Computed values

| formula | space group | functional | C$_{V}$ per unit volume at 298 K from PBEsol harmonic phonons [MJ/(m³·K)] |
|---|---|---|---|
| NpGd$_{2}$O$_{6}$ | Immm | derived from r²SCAN and from harmonic phonons (PBEsol) | 2.62 |
| Pu$_{2}$MnN$_{3}$ | Immm | derived from r²SCAN and from harmonic phonons (PBEsol) | 2.58 |
| La2CoMnO6 | R-3 | derived from r²SCAN+U and from harmonic phonons (PBEsol) | 2.86 |
| rhombohedral Gd₂MgFeO₆ | R-3, no. 148 | derived from r²SCAN+U and from harmonic phonons (PBEsol) | 2.95 |